DFT results

Cs2CoI4 (Pnma) was studied in r2SCAN+U+rVV10, where its size of the spin moment per cobalt atom with spin-orbit interaction included equals 2.57 μ_B. Within r2SCAN+rVV10, EuAtCl (Pnma) is found to have a size of the spin moment per europium atom with spin-orbit interaction included of 6.87 μ_B and a net spin moment μS from a spin-orbit calculation of 6.98 μB per formula unit.